Computed values

Na2BiSbS3Te (Cm), 2 + 2 superlattice by PBE → average distance d_avg from Bi to the 6 nearest atoms 2.933 Å, average distance d_avg from Sb to the 6 nearest atoms 2.879 Å